Computed values

Compound	Case	Theory	Remark	EB(Hf 4f7/2) (adsorbate-free surface E_vac = 0, calibrated to one experimental line) [eV]
pristine monoclinic HfO2(001)	surface Hf atom (bonded to 5 O, and to O of the adsorbate; 0.8 Å below the adsorbate-free surface's top heavy atom) beside intact adsorbed MeOH, 0.95 nm⁻² coverage	r2SCAN ΔSCF on r2SCAN+rVV10 geometries	its lab check passed, but had no case like this; the surface is metastable, as it has a lower form; its calibration, in a metal, may not carry over; at best metastable, as a reacted form is lower; less sure for a transition metal in a compound	22.23